{"compound": "Ca₇Mg", "space_group": "I4/mmm", "method": "r²SCAN", "magnesium electric field gradient (Vzz) [×10²¹ V/m²]": 0.10, "(Vxx − Vyy)/Vzz at the Mg site": 0.00, "unsigned quadrupole coupling constant (QCC) of Mg [MHz]": 0.498, "highest NQR transition frequency for Mg [MHz]": 0.150}